Calculated properties

When amorphous Zr46Hf31Ta23 oxide is calculated with r2SCAN+rVV10 (remark: a learned potential made the glass), the average Hf Born effective charge Z* is 5.13 e, the average O Born effective charge Z* is -2.53 e, the average Ta Born effective charge Z* is 5.88 e and the average Zr Born effective charge Z* is 5.23 e.
When SiC:H glass (69 at.% Si, 10 at.% C and 21 at.% H, mass density 2.066 g cm⁻³) is calculated with r2SCAN+rVV10 (remark: a learned potential made the glass), the Young's modulus (Y) is 92.443 GPa, the mean number of nearest neighbours is 3.954, the average bond distance is 2.293 angstrom, the formation energy per atom (E$_{form}$) is 0.209 eV atom⁻¹ and the mean normal stress (positive in compression) is -1.152 GPa.
When Si$_{28.6}$Mg$_{7.1}$O$_{64.3}$ glass is calculated with r2SCAN+rVV10 (remark: a learned potential made the glass; this method failed its lab check; its conductivities tend to be low), the vibrational thermal conductivity at 600 K in the Allen–Feldman model is 1.13 W m⁻¹ K⁻¹.
We ran r2SCAN on Al$_{27.3}$Y$_{9.9}$Si$_{2.4}$O$_{60.5}$ glass (remark: a learned potential made the glass) and found that its zero-frequency dielectric constant is 10.651.
When Ga$_{37.2}$Hf$_{2.4}$O$_{60.5}$ glass is calculated with r2SCAN+rVV10 (remark: a learned potential made the glass), the harmonic vibrational heat capacity per unit mass at 500 K is 0.554 J/g·K and the harmonic vibrational heat capacity per unit mass at 600 K is 0.574 J/g·K.
When an oxygen interstitial in ZrSiO$_4$ glass (site-averaged, E$_F$ at the VBM, chemical potential referenced to molecular O$_2$) is calculated with r2SCAN (remark: the same calculation in HSE06 failed its lab check; a learned potential made the glass), the formation energy of the defect with charge +1 is 0.30 eV, the formation energy of the defect with charge 0 is 0.80 eV, the formation energy of the defect with charge -1 is 2.48 eV and the formation energy of the defect with charge -2 is 3.28 eV.
We ran r2SCAN+rVV10 on Si–B–Al–O–N glass (28.8 at.% Si, 4 at.% B, 3.6 at.% Al, 52.8 at.% O and 10.8 at.% N) (remark: a learned potential made the glass) and found that its material density is 2.369 g/cm3, its Young's modulus (Y) is 88.378 GPa, its mean cationic coordination number ⟨CN⟩ is 3.866, its average bond distance is 1.635 angstrom and its formation energy per atom (E$_{form}$) is -2.547 eV atom⁻¹.
We ran r2SCAN+rVV10 on GeTeSe glass (atomic ratio Ge:Te:Se = 48:25:27) (remark: a learned potential made the glass; its conductivities tend to be high) and found that its amorphous limit of thermal conductivity (Cahill–Pohl) at 300 K is 0.33 W m⁻¹ K⁻¹, its Cahill minimum lattice thermal conductivity κ$_{min}$ at high temperature is 0.34 W m⁻¹ K⁻¹, its longitudinal speed of sound is 2.68 km s⁻¹ and its transverse sound speed c$_T$ is 1.47 km s⁻¹.